First-principles data

Formula  Symmetry  System  Functional  Nearest-neighbor Bi-Ge distance (charge state +1) [angstrom]  Displacement of Bi from the lattice site in charge state +1 [angstrom]  Nearest-neighbor Bi-Ge distance (charge state 0) [angstrom]  Displacement of Bi from the lattice site in charge state 0 [angstrom]  Nearest-neighbor Bi-Ge distance (charge state -1) [angstrom]  Displacement of Bi from the lattice site in charge state -1 [angstrom]
Ge4Se3S  P-1  Bi on Se's site, an ordered alloy, on the 2i site with 3 Ge neighbours at a mean 2.57 Å  DD-RSH-CAM  2.79  0.28  2.78  0.12  2.77  0.15